Calculated properties

## BaTiO3 (perovskite, 8 f.u.) with 1 In-for-Ti and 1 Nb-for-Ti substitutions, clamped single-domain crystal at 0 K, lowest-energy atomic arrangement found, optimized at zero stress, space group Cm, referred to pseudocubic axes a ≤ b ≤ c
DFT (PBEsol) results
remark: the same calculation in r2SCAN+rVV10 missed its lab check; the cell is polar, so this may be a frozen ferroelectric's response
lowest principal static permittivity: 28.4
middle principal static permittivity: 64.0
highest principal static permittivity: 80.3

## borosilicate glass with an atomic ratio B:Si = 4:15 (modeled as Si30B8O72), reaction Si-O + H2 → Si-H + H-O of one molecule with one Si-O bond, at one 1.63 Å bond picked for a low transition state and for a low product, with the attacked Si bonded to 4 O, and the leaving O to 1 B and 1 Si at an angle of 137° to the bond
transition-state theory on r2SCAN+rVV10 results
remark: not checked against measurements; the glass is a bond-switching model; no tunnelling or back reaction
log10 of the prefactor in s⁻¹ (including the zero-point term, 900 °C): 11.8

## rock salt Al0.75Sc0.25N with Zn on 4.17% of the cation sites and Si on 4.17% of the cation sites, stress-free, one quasi-random Al32Sc12Si2Zn2N48 cell
DFT (PBEsol) results
remark: the same calculation in r2SCAN+rVV10 missed its lab check
energy relative to the wurtzite phase: 118.2 meV per formula unit

## diamond-cubic germanium (Fd-3m), point defect Y_{Ge}, at the measured lattice, charge 0, spin 1/2, about C3v symmetry, nucleus: Ge with 3 Ge at 2.41 to 2.61 Å and 1 Y at 2.69 Å, 3.51 Å from the atom with the most spin, mean of 3 alike
PBEsol on HSE06 geometries results
remark: this charge is never the stable one; probably depends on the cell's size; sensitive to the k-mesh; the isotropic part lacks core polarization
isotropic ⁷³Ge hyperfine coupling a: -14.6 MHz
axial ⁷³Ge hyperfine coupling b (A∥ = a + 2b): -1.95 MHz

## reaction CoO(EtCp)* → CoO* + (EtCp)* on Co(0001)
optB88-vdW//rev-vdW-DF2 results
remark: the same calculation in rev-vdW-DF2 missed its lab check; the saddle has no imaginary mode on a rigid slab; the barrier may be far too high, as the path may not begin at the reactant's lowest pose
activation barrier from the adsorbed reactant: 1.03 eV

## intermediate in the gas-phase exchange of ligands between RhF6 and Al(C2H5)3 to give Rh(C2H5)F5 and Al(C2H5)2F, quartet, whose only reacting bonds are the old Rh-F and the new Al-F, off the path
PBE0-D3(BJ)//ωB97X-D3(BJ) results
remark: not checked against measurements
enthalpy at 298 K relative to the separated reactants: -538.8 kJ/mol

## reaction Si2H6* → 2 SiH3* on Si-terminated tetragonal MoSi2(112) precovered with 1.8 C6H6 per nm², surface cell area 1.65 nm²
r2SCAN+rVV10//rev-vdW-DF2 results
remark: the same calculation in rev-vdW-DF2 missed its lab check on clean surfaces' barriers
activation barrier from the adsorbed reactant: 1.08 eV
energy of the transition state relative to the gas-phase reactant: 0.59 eV

## amorphous In-Ga oxide (In:Ga = 3:1), O atom (bonded to 3 In and 1 Ga at 1.83 to 2.55 Å), defect-free, quenched sample 7
r2SCAN with semicore states results
remark: such values missed their lab check; a learned potential made the glass
quadrupole coupling C_Q of ¹⁷O: 2.79 MHz

## amorphous-phase GeO2, one He atom, energetically preferred site in one glass model, centered 3.26 Å from the nearest atom of the unperturbed network, closest approach He–O at 3.26 Å, guest at rest
r2SCAN+rVV10 results
remark: a learned potential made the glass
Bader charge of He: -0.01 e
largest displacement of an atom of the glass: 0.01 Å
strain energy of the glass: 0.00 eV

## Ga2O3 with an amorphous structure, Ga atom (neighbours O at 1.83, 1.85, 1.86 and 1.88 Å; nearest metal Ga at 2.92 Å), pristine, quenched model 5
r2SCAN meta-GGA results
remark: not checked against measurements; a learned potential made the glass
initial-state Ga 1s binding-energy shift (relative to its element's mean in the defect-free film): 0.39 eV

## hexagonal molybdenum phosphide (P-6m2), free-standing (11-20) nanofilm (thickness 0.65 nm), slab of 4 atomic layers, ordered O adlayer (5.6 atoms/nm²) on the top surface, 300 K, transport along [0001]
RPBE on rescaled r2SCAN geometries results
remark: not checked against measurements; a lower magnetic state may have been missed; functionals differ widely on its moments; very sensitive to the Fermi level
ballistic conductance per width (Fermi level shifted by -0.2 eV): 4.65 G₀/nm
ballistic conductance per width (Fermi level shifted by -0.1 eV): 4.18 G₀/nm
ballistic conductance per width (Fermi level shifted by +0.1 eV): 4.29 G₀/nm
ballistic conductance per width (Fermi level shifted by +0.2 eV): 4.80 G₀/nm

## zinc-blende InP (F-43m), In on P's site, charge 0, spin 1, about C3v symmetry, nucleus: In with 4 In at 2.65 to 2.79 Å, part of the defect and with the most spin
HSE06 hybrid DFT results
net spin on the atom (in its Voronoi cell): 0.575 electrons
net s spin on the atom (in its PAW sphere): 0.008 electrons
net p spin on the atom (in its PAW sphere): 0.547 electrons
net d spin on the atom (in its PAW sphere): 0.023 electrons

## cubic trinickel silicide (Pm-3m), Mg diffusion via vacancies, Ni-site species + V_Ni pair, chemical-potential range cut off by elemental precipitation or spontaneous vacancies, stability against other compounds not imposed
optB86b-vdW on r2SCAN geometries results
remark: the same calculation in r2SCAN missed its lab check; an upper bound; diffusion in real samples may be far faster
activation energy of diffusion with equilibrium vacancies (Ni-rich): 2.42 eV
activation energy of diffusion with equilibrium vacancies (Si-rich): 1.82 eV

## water-induced Si–Si bond scission in the Si(SiH3)F2-SiH3 cluster model of silicon in aqueous solution, 4 additional explicit water molecules, pure water, associative mechanism
ωB97M-V/SMD//B3LYP-D4 results
remark: this method missed its lab check; the change with temperature is unreliable
Gibbs energy barrier at 80 °C (largest rise from the reactants or any minimum reached first): 84.4 kJ/mol
log10 of the Eyring rate per bond in s⁻¹ (80 °C, in pure water): 0.4
Gibbs energy barrier at 160 °C (largest rise from the reactants or any minimum reached first): 99.6 kJ/mol
log10 of the Eyring rate per bond in s⁻¹ (160 °C, in pure water): 0.9

## amorphous In-Zn oxide (In:Zn = 2:1), In atom (bonded to 5 O; 2.60 Å from the defect) at two interstitial H from a split H2 (charge 0; as one H on metal and a hydroxyl; the metals nearest to either H are Zn at 1.6 Å, Zn at 1.7 Å, In at 2.6 Å, Zn at 2.6 Å and In at 2.6 Å)
r2SCAN meta-GGA results
remark: such values missed their lab check, which had only other elements; a learned potential made the glass
quadrupole coupling C_Q of ¹¹⁵In: 381 MHz
field-gradient asymmetry η: 0.34

## rutile titanium dioxide (P42/mnm), point defect Mn_{Ti}, total magnetic moment 3 μB for q = 0 and 4 μB for q = -1
HISS results
remark: depends on the cell's size; the host also self-traps holes; such values missed their lab check
vertical emission energy if radiative (hole capture at charge -1): 0.52 eV
vertical photoionization energy (hole release from charge 0): 3.04 eV

## (0001)-oriented α-Al2O3 with a hydroxylated surface (15.3 bridging OH sites/nm²), band of the bend of OH bonded to two Al (mixed with the Al-O stretch of OH bonded to two Al; the 3rd highest in wavenumber of 4 such; 2 modes per cell) at the reacting site after the step O-H* + Hf(MeCp)2Me(OMe) → O-Hf(MeCp)2(OMe)* + CH4, cell area 1.4 nm²
r2SCAN+rVV10 results
remark: such values missed their lab check in r2SCAN+rVV10; the product may have lower forms; less sure, as it couples to atoms that were held
harmonic wavenumber (intensity-weighted mean): 681 cm-1

## amorphous InGaO_x (In/Ga = 1/2), O atom (bonded to 1 In and 2 Ga; 2.58 Å from the defect) at an O vacancy (charge +2; the missing O was bonded to 2 Ga; nearest metals Ga at 2.2 Å, Ga at 2.7 Å, Ga at 2.9 Å, In at 3.4 Å and In at 3.5 Å)
r2SCAN meta-GGA results
remark: such values missed their lab check; a learned potential made the glass
quadrupole coupling C_Q of ¹⁷O: 5.36 MHz
field-gradient asymmetry η: 0.64

## reaction Si3H8* → SiH3SiH2* + SiH3* on Ru/Si-terminated CsCl-type RuSi(110) precovered with 7.2 Cl per nm², surface cell area 0.97 nm²
harmonic transition-state theory on rev-vdW-DF2 results
remark: this method missed its lab check on clean surfaces' barriers; the surface itself rearranges; an adsorbate has partly split; the layer rearranges into a higher form than its reference, and a lower one may exist; only an estimate, as no saddle converged
log10 of the backward rate constant in s⁻¹ (300 °C, per site at unit coverages): 7.7

## amorphous GaZnO_x (Ga/Zn = 2/1), O atom (bonded to 2 Ga and 1 Zn; 3.67 Å from the defect) at interstitial H (charge -1; as a hydroxyl; nearest metals Ga at 2.4 Å, Ga at 2.5 Å, Ga at 2.6 Å, Ga at 2.8 Å and Zn at 3.0 Å)
r2SCAN meta-GGA results
remark: not checked against measurements; a learned potential made the glass; metals trap two of the electrons; includes a lasting rearrangement of the glass; without the cell's charged background, about 0.2 eV higher per unit of positive charge; with the core hole its sign may differ
initial-state O 1s binding-energy shift (relative to its element's mean in the defect-free film): 0.16 eV
initial-state O 1s binding-energy shift (relative to the same atom without the defect): -0.05 eV

## amorphous InZnO_x (In/Zn = 1/2), O atom (bonded to 4 Zn; 3.39 Å from the defect) at interstitial H (charge -1; as a hydroxyl; nearest metals Zn at 2.4 Å, Zn at 2.5 Å, Zn at 2.5 Å, Zn at 2.5 Å and In at 3.1 Å)
LAK on r2SCAN geometries results
remark: such values missed their lab check; a learned potential made the glass; it may ionize in a larger cell; metals trap two of the electrons, and in HSE06 such forms are almost never as stable as charge +1; includes a lasting rearrangement of the glass
quadrupole coupling C_Q of ¹⁷O: 1.31 MHz

## orthorhombic tantalum(V) nitride (Cmcm), Ta-site vanadium, 8f site, 6-fold N coordination, ⟨d⟩ = 2.09 Å
G0W0 from r2SCAN + r2SCAN relaxation energies results
remark: less sure for a partly filled d or f shell; a charge may not be stable; not converged with the cell's size; not checked against measurements
transition level above valence band (0/-1): 1.60 eV

## tetragonal dihafnium silicide (I4/mcm), chemical (antisite) disorder, LRO parameter 0.74, ordered = 1, random = 0
r2SCAN on PBEsol geometries results
density of states at the Fermi level: 0.56 states/(eV atom)
energy above the perfect crystal: 0.309 eV/atom

## zinc-blende cadmium telluride (F-43m), point defect Pd_{Cd}, total magnetic moment 3 μB for q = +1 and 2 μB for q = 0
HSE06 hybrid DFT results
transition level above valence band (+1/0): 0.15 eV
transition level below conduction band (+1/0): 1.36 eV

## TaI5 + Al(N(CH3)2)3 → Ta(N(CH3)2)I4 + Al(N(CH3)2)2I (ligand exchange, gas phase)
ωB97M-V//ωB97X-D3(BJ) results
Eckart tunneling factor at the highest transition state (100 °C): 1
Eckart tunneling factor at the highest transition state (200 °C): 1
Eckart tunneling factor at the highest transition state (300 °C): 1
Eckart tunneling factor at the highest transition state (400 °C): 1

## (0001) face of bare ruthenium, ordered monolayer of the sulfonic acid C6H6O3S (R-SO3H → RSO3* + ½ H2, R = phenyl), molecules packed at 3.17 per nm², 1 to a cell
BEEF-vdW on rev-vdW-DF2 geometries results
remark: not checked against measurements
reaction energy per molecule (from the uncoated surface and the gas, negative if favourable): -1.51 eV
work function of the uncoated surface: 5.23 eV

## monoclinic hafnium oxide (P21/c), In_{Hf}–In_{Hf} complex, charge 0, atom: In with 6 O at 2.08 to 2.31 Å, part of the defect
r2SCAN ΔSCF results
remark: such values missed their lab check, which had only other elements
core-level In 3d binding-energy shift (relative to In on Hf's site at charge -1): 0.47 eV
initial-state part of the In 3d shift (relative to In on Hf's site at charge -1): 0.50 eV
final-state (screening) part of the In 3d shift (relative to In on Hf's site at charge -1): -0.03 eV

## GaAs (F-43m), in shear on (111) along [1-10], other stresses relaxed
r2SCAN meta-GGA results
distance between the Ga-As neighbours that the load stretches most (at 38.5% shear strain): 2.580 Å

## amorphous InGaO_x (In/Ga = 2/1), O atom (bonded to 3 In and 1 Ga; to 3 In without the defect; 3.60 Å from the defect) at an O vacancy holding one H (charge -1; as H on metal; the missing O was bonded to 2 In and 1 Ga; nearest metals Ga at 1.6 Å, In at 1.9 Å, In at 2.4 Å, In at 3.1 Å and Ga at 3.1 Å)
HSE06 on r2SCAN geometries results
remark: such values missed their lab check; a learned potential made the glass; metals trap two of the electrons, and in HSE06 such forms are almost never as stable as charge +1
quadrupole coupling C_Q of ¹⁷O: 2.50 MHz

## Pca2_1 ZrO2 (001) slab in vacuum (6 cation layers), [001] polar axis, oxygen replaced with nitrogen on the positive face and with fluorine on the negative, 1 per face per 27 Å² cell
HSE06 on r2SCAN+rVV10 geometries results
remark: not checked against measurements; rough, as the bare film leaves this phase
energy change from the bare film (per pair of charges put on the faces, taking up HF and NH3 and giving off H2O, negative if favorable): 2.483 eV

## bond scission Rh(CH2CHCH2)(CO)2* → Rh(CH2CHCH2)(CO)* + CO* on Si-terminated MnP-structure RhSi(011) (b < a < c) bearing 12.6 Si per nm², surface cell area 1.58 nm²
harmonic transition-state theory on rev-vdW-DF2 results
remark: this method missed its lab check on clean surfaces' barriers; an adsorbed state may be short-lived; the barrier may be too high, as the path starts above the reactants' lowest state; the search may have missed a lower arrangement of the layer; may be too fast, as any rise to the separated fragments isn't counted
log10 of the forward rate constant in s⁻¹ (200 °C): 2.4
log10 of the forward rate constant in s⁻¹ (300 °C): 4.1
log10 of the forward rate constant in s⁻¹ (400 °C): 5.3

## orthorhombic MgO2Zn (Pmc21), point defect Cu_{Zn}, ordered alloy
HSE06 hybrid DFT results
remark: less sure for a partly filled d or f shell; the host's gap may be too narrow; this method missed its lab check
transition level above valence band (+1/0): 0.62 eV
transition level below conduction band (+1/0): 3.24 eV
transition level above valence band (0/-1): 3.39 eV
transition level below conduction band (0/-1): 0.47 eV